A neutral Ga-on-As antisite (next to 3 Ga and 1 In) in In2Ga2SbAs3 (R3m) (32-atom cell, from the pure elements) was studied in vdW-DF-cx (remark: doubtful: it includes the strain energy of another functional's geometry), where its formation energy equals 1.30 eV.